We ran DFT (r2SCAN) on the (110) surface of Co4Pd3 in Immm (10.5 Å film) and found that its net magnetic moment μ is 1.22 μB per atom.

When a neutral lithium vacancy (V<sub>Li</sub>) (site 5 of 5) in monoclinic Li<sub>8</sub>O<sub>16</sub>Se<sub>3</sub>Te in P2, monoclinic (supercell size: 28 atoms) is calculated with mBJ (remark: doubtful: the cell, or its vacuum, may be too small for this result), the max. atomic spin moment m<sub>s</sub> is 0.492 μ_B.

When a (010) slab of monoclinic CuHgO<sub>2</sub> (copper mercury oxide) in C2/m, monoclinic (7.5-Å-thick slab) is calculated with DFT-PBEsol, the net magnetic moment μ is 0.05 μB per atom.

When a neutral molybdenum vacancy (V<sub>Mo</sub>) (site 1 of 5) in monoclinic CMo<sub>5</sub>N<sub>7</sub>Nb<sub>3</sub> in Pm, monoclinic (supercell size: 32 atoms) is calculated with DFT-PBEsol, the N(E) within ~0.4 eV of E<sub>F</sub> is 0.400 states/eV per atom.